Calculated properties

We ran r2SCAN meta-GGA on Y$_2$NiIrGa$_4$ [No. 38] and found that its states at the Fermi level is 0.47 per eV per atom.
We ran r2SCAN meta-GGA on ZnGa8Al2 [P4/mmm] and found that its states at the Fermi level is 0.37 per eV per atom.